Formula	Symmetry	Functional	Result
Co3Rb2S4	Ibam, no. 72	DFT-r2SCAN	formation energy -0.84 eV/atom
FeTlLi2O4	I-42m, no. 121	DFT-r2SCAN	computed least direct gap 0.93 eV